First-principles data

ordered W0.5Mo0.5Se0.5Te1.5 in P3m1, neutral Mo on the Te site (site 1 of 3), relative to the pure elements, supercell of 24 atoms
functional: PBE
remark: doubtful: it includes the strain energy of another functional's geometry
defect formation energy: 3.89 eV

ordered Cd0.5Zn0.5In2O4 in F-43m, neutral In monovacancy, relative to the pure elements, supercell of 28 atoms
functional: SevenNet-l3i5 (machine-learned potential)
defect formation energy: 8.03 eV

ordered Ga0.6Al0.4P0.8As0.2 in Imm2, neutral Ga monovacancy (next to 1 As and 3 P), relative to the pure elements, supercell of 30 atoms
functional: PBE
defect formation energy: 4.11 eV

CaCrO4 in I4_1/amd, neutral Cr on the Ca site, relative to the pure elements, supercell of 36 atoms
functional: PBE
defect formation energy: 4.75 eV

ordered Cd0.5Zn0.5Te in R3m, neutral Cd on the Te site (next to 1 Cd and 3 Zn), relative to the pure elements, supercell of 28 atoms
functional: PBEsol+D3(BJ)
remark: doubtful: it includes the strain energy of another functional's geometry
defect formation energy: 3.89 eV

InGa6As2Sb5 in R3m, neutral Sb on the As site (next to 1 Ga and 3 In), relative to the pure elements, supercell of 42 atoms
functional: PET-MAD-S 1.6 (machine-learned potential)
defect formation energy: 0.54 eV

ordered Ge0.5Si0.5O2 in P2_12_12, neutral Ge monovacancy, relative to the pure elements, supercell of 24 atoms
functional: MACE-MPA-0 (machine-learned potential)
defect formation energy: 9.72 eV

ordered InGa0.5Al0.5O3 in P-6m2, neutral O monovacancy (next to 1 Al), relative to the pure elements, supercell of 30 atoms
functional: PBEsol
defect formation energy: 4.71 eV

ordered MoS1.5Se0.5 in Pmm2, neutral S monovacancy (site 2 of 3), relative to the pure elements, supercell of 24 atoms
functional: PBE+D3(BJ)
defect formation energy: 3.26 eV

NbWSSe3 in P3m1, neutral Se on the S site, relative to the pure elements, supercell of 24 atoms
functional: PBE+D3(BJ)
defect formation energy: 0.52 eV

Na6TlBi in R-3m, neutral Na monovacancy (next to 1 Bi, 10 Na and 3 Tl), relative to the pure elements, supercell of 32 atoms
functional: PBE
remark: doubtful: it includes the strain energy of another functional's geometry
defect formation energy: 0.39 eV

YSi2TaO8 in I-4m2, neutral Si monovacancy (site 2 of 2), relative to the pure elements, supercell of 36 atoms
functional: PET-OMat-S (machine-learned potential)
defect formation energy: 13.46 eV

ordered Sn0.25Si0.25Ge0.5 in P3m1, neutral Ge monovacancy (next to 3 Ge and 1 Sn), relative to the pure elements, supercell of 36 atoms
functional: revPBE
remark: doubtful: it includes the strain energy of another functional's geometry
defect formation energy: 1.55 eV

BiSb3Se3Te3 in Cm, neutral Se monovacancy (next to 3 Sb), relative to the pure elements, supercell of 30 atoms
functional: rev-vdW-DF2
defect formation energy: 1.73 eV

Zn4TeSe3 in P-43m, neutral Zn-on-Se antisite, 32-atom cell, from the pure elements
functional: PBE
defect formation energy: 3.13 eV

ordered CoGe0.25Si0.75 in R3, neutral Ge on the Co site (next to 6 Co, 1 Ge and 6 Si), relative to the pure elements, supercell of 32 atoms
functional: PBEsol
defect formation energy: 4.36 eV

Zn2Al5 in C2/m, neutral Zn interstitial, supercell of 35 atoms, under zinc-rich conditions
functional: PBE
remark: doubtful
defect formation energy: 1.52 eV

ordered Na0.5Li0.5YSe2 in C2/m, neutral Y interstitial, relative to the pure elements, supercell of 32 atoms
functional: PBEsol
defect formation energy: -0.62 eV

LaTaO4 in C2/c, neutral interstitial Li, relative to the pure elements, supercell of 24 atoms
functional: r2SCAN
remark: doubtful: it includes the strain energy of another functional's geometry
defect formation energy: 1.02 eV

Cu6SeS5 in P3m1, neutral Cu monovacancy (site 1 of 6), relative to the pure elements, supercell of 36 atoms
functional: MACE-MPA-0 (machine-learned potential)
defect formation energy: 0.47 eV

Hf2Ti3CN4 in R-3m, neutral N monovacancy (next to 6 Ti), relative to the pure elements, supercell of 40 atoms
functional: PET-OMAD-S (machine-learned potential)
defect formation energy: 2.85 eV

ordered Ta0.5Nb0.5SSe in P-6m2, neutral Nb monovacancy, relative to the pure elements, supercell of 24 atoms
functional: PBEsol
remark: doubtful: it includes the strain energy of another functional's geometry
defect formation energy: 5.94 eV

ordered In0.75Ga0.25As in P1, neutral In monovacancy (site 3 of 3), relative to the pure elements, supercell of 32 atoms
functional: PBE
remark: doubtful: it includes the strain energy of another functional's geometry
defect formation energy: 2.48 eV

Bi3SbTe6, neutral Te vacancy (site 5 of 6) in a sheet, 20-atom cell, from the pure elements
functional: PBE
defect formation energy: 1.32 eV